| Compound | Space group | Case | Method | Maximum local spin moment [μB] |
|---|---|---|---|---|
| Li$_2$CdMn$_3$O$_8$ | No. 166 | +3% isotropic strain within the (11-20) plane | PBE+U | 3.163 |
| PbCrSn | C222 | - | GGA-PBE | 3.200 |
| VCrCl6 | - | sheet, -1% uniaxial strain in its plane, at right angles to a shortest lattice vector | GGA-PBEsol | 2.858 |
| IrRuCl$_6$ | - | 2D form | HSE | 0.886 |